first intermediate in the cleavage of the Hf–O bond of the HfO2 cluster model Hf(OH)3-OHf(OH)3 by HF2⁻ in water, 3 further explicit waters, etchant at 1 mol/L, a path on which the metal first binds the new group; at this point: with the bond whole and a new group other than water on the metal by ωB97M-V/SMD//B3LYP-D4 => Wiberg index of the scissile Hf–O bond to the leaving group 0.44